Within PET-OMat-S (machine-learned potential), a lead substitutional on nickel ($\mathrm{Pb_{Ni}}$) in PdNiGe in #129 (1 out of 8) is found to have a substitution energy of 3.91 eV. C replacing B in La3Pt9ZnB2 (lanthanum platinum zinc boride) in P-3m1 (1 in 4) was studied in r²SCAN+SOC (remark: doubtful: it includes the strain energy of another functional's geometry), where its substitution energy equals 2.11 eV. An aluminum substitutional on cadmium ($\mathrm{Al_{Cd}}$) in Cs$_3$CdBr$_5$ in #140 (1 out of 4) was studied in TM (remark: doubtful: it includes the strain energy of another functional's geometry), where its substitution energy equals 1.18 eV. Within PBEsol, a bismuth substitutional on copper ($\mathrm{Bi_{Cu}}$) in stannite-type copper zinc germanium sulfide (1 out of 10) is found to have a substitution energy of 3.15 eV. Within PBEsol, a ruthenium substitutional on copper ($\mathrm{Ru_{Cu}}$) in B2 PdCu in #221 (1 out of 16) is found to have a substitution energy of 1.38 eV. An arsenic substitutional on titanium ($\mathrm{As_{Ti}}$) in dititanium carbide in #227 (1 out of 32) was studied in PBEsol, where its substitution energy equals 3.04 eV. A lanthanum substitutional on strontium ($\mathrm{La_{Sr}}$) in SrYGa$_4$ in #119 (1 out of 5) was studied in r²SCAN+SOC (remark: doubtful: it includes the strain energy of another functional's geometry), where its substitution energy equals -0.87 eV. A gallium substitutional on germanium ($\mathrm{Ga_{Ge}}$) in La$_{10}$Ge$_3$As$_3$ in #189 (1 out of 6) was studied in SOGGA (remark: doubtful: it includes the strain energy of another functional's geometry), where its substitution energy equals 0.96 eV.